Simulation summary

With HSE06+SOC, we obtain for rhombohedral Bi2 Ge3 S6 (space group R3m) a n_i at room temperature of 6.2e+20 per cm³, a n_i at 600 K of 6.3e+20 per cm³ and a n_i at 900 K of 6.8e+20 per cm³. Calculations on orthorhombic As1 P1 Si1 Zn1 (space group I2_12_12_1) with r²SCAN+SOC yield a n_i at 900 K of 1.5e+16 per cm³. With r²SCAN+SOC, we obtain for triclinic As1 Cd1 Ge1 P1 Sn1 (space group P1) (remark: The undoped crystal's own electrons and holes change the coefficient by 10 μV/K or more up to 10²⁰ per cm³ at 300 K, up to 10²⁰ at 600 K and up to 10²⁰ at 900 K, and the second set's often at heavier doping and lower temperature too. Those values, of which some even have their sign reversed, hang on the overlap, and on giving electrons and holes the same relaxation time. r2SCAN can close a real gap. HSE06 gives these bands a gap of 0.04 eV) a n_i at room temperature of 4.5e+19 per cm³, a n_i at 600 K of 6.8e+19 per cm³ and a n_i at 900 K of 1e+20 per cm³. With r²SCAN+SOC, we obtain for tetragonal Cu2 Mo1 Se4 (space group I-42m) (remark: The undoped crystal's own electrons and holes change the coefficient by 10 μV/K or more up to 10¹⁸ per cm³ at 900 K, and the second set's often at heavier doping and lower temperature too. Those values hang on the gap, and on giving electrons and holes the same relaxation time. r2SCAN usually makes a gap too narrow. HSE06 gives these bands a gap of 1.51 eV) a n_i at 600 K of 1.7e+16 per cm³ and a n_i at 900 K of 9.7e+17 per cm³. With r²SCAN+SOC, we obtain for orthorhombic Ge1 Hf1 Pt1 (space group Pnma) (remark: The undoped crystal's own electrons and holes change the coefficient by 10 μV/K or more up to 10²⁰ per cm³ at 300 K, up to 10²¹ at 600 K and up to 10²¹ at 900 K, and the second set's often at heavier doping and lower temperature too. Those values, of which some even have their sign reversed, hang on the overlap, and on giving electrons and holes the same relaxation time. HSE06 gives these bands no gap) a n_i at room temperature of 6.7e+19 per cm³, a n_i at 600 K of 1.3e+20 per cm³ and a n_i at 900 K of 2.6e+20 per cm³. Calculations on CoAuS2 (space group P63/mmc) with HSE06+SOC yield a n_i at 600 K of 1.3e+15 per cm³ and a n_i at 900 K of 1.2e+17 per cm³. With HSE06+SOC, we obtain for BiScO4 (space group Cmmm) a n_i at 900 K of 8e+14 per cm³. With r²SCAN+SOC, we obtain for kravtsovite (PdAg2S) (remark: The undoped crystal's own electrons and holes change the coefficient by 10 μV/K or more up to 10²¹ per cm³ at 300 K, up to 10²¹ at 600 K and up to 10²¹ at 900 K, and the second set's often at heavier doping and lower temperature too. Those values, of which some even have their sign reversed, hang on the overlap, and on giving electrons and holes the same relaxation time. r2SCAN can close a real gap. HSE06 gives these bands no gap) a n_i at room temperature of 5.2e+20 per cm³, a n_i at 600 K of 5.4e+20 per cm³ and a n_i at 900 K of 5.9e+20 per cm³. With r²SCAN+SOC, we obtain for β-tin monosulfide (space group Cmcm) (remark: The undoped crystal's own electrons and holes change the coefficient by 10 μV/K or more up to 10¹⁸ per cm³ at 600 K and up to 10¹⁹ at 900 K, and the second set's often at heavier doping and lower temperature too. Those values hang on the gap, and on giving electrons and holes the same relaxation time. r2SCAN usually makes a gap too narrow. HSE06 gives these bands a gap of 0.55 eV) a n_i at room temperature of 1.1e+16 per cm³, a n_i at 600 K of 7.2e+17 per cm³ and a n_i at 900 K of 4e+18 per cm³. Calculations on tetragonal Cd2 Cu1 Ga1 Te4 (space group I-42m) with r²SCAN+SOC (remark: The undoped crystal's own electrons and holes change the coefficient by 10 μV/K or more up to 10¹⁹ per cm³ at 900 K, and the second set's often at heavier doping and lower temperature too. Those values hang on the gap, and on giving electrons and holes the same relaxation time. r2SCAN usually makes a gap too narrow. HSE06 gives these bands a gap of 1.09 eV) yield a n_i at 600 K of 2.7e+16 per cm³ and a n_i at 900 K of 5e+17 per cm³. With r²SCAN+SOC, we obtain for tetragonal magnesium germanium arsenide (space group I-42d) a n_i at 600 K of 1.3e+14 per cm³ and a n_i at 900 K of 2.3e+16 per cm³. With HSE06+SOC, we obtain for triclinic O1 Se3 Te1 (space group P1) a n_i at 900 K of 2.3e+15 per cm³. With HSE06+SOC, we obtain for monoclinic Bi1 Sb3 Te6 (space group Cm) a n_i at room temperature of 4e+17 per cm³, a n_i at 600 K of 6.2e+18 per cm³ and a n_i at 900 K of 2.2e+19 per cm³. Calculations on Sb4Te3 (space group R-3m) with r²SCAN+SOC (remark: The undoped crystal's own electrons and holes change the coefficient by 10 μV/K or more up to 10²⁰ per cm³ at 300 K, up to 10²⁰ at 600 K and up to 10²⁰ at 900 K, and the second set's often at heavier doping and lower temperature too. Those values hang on the overlap, and on giving electrons and holes the same relaxation time. r2SCAN can close a real gap. HSE06 gives these bands no gap) yield a n_i at room temperature of 3.1e+19 per cm³, a n_i at 600 K of 5e+19 per cm³ and a n_i at 900 K of 8.9e+19 per cm³. Calculations on monoclinic Cu1 P3 Si2 (space group Cc) with HSE06+SOC yield a n_i at 600 K of 5.8e+15 per cm³ and a n_i at 900 K of 2.8e+17 per cm³. With r²SCAN+SOC, we obtain for orthorhombic Mg1 O6 Pt3 (space group Cmmm) (remark: The undoped crystal's own electrons and holes change the coefficient by 10 μV/K or more up to 10¹⁹ per cm³ at 600 K and up to 10²⁰ at 900 K, and the second set's often at heavier doping and lower temperature too. Those values hang on the gap, and on giving electrons and holes the same relaxation time. r2SCAN usually makes a gap too narrow. HSE06 gives these bands a gap of 1.21 eV) a n_i at room temperature of 2.2e+16 per cm³, a n_i at 600 K of 6.5e+18 per cm³ and a n_i at 900 K of 4.9e+19 per cm³.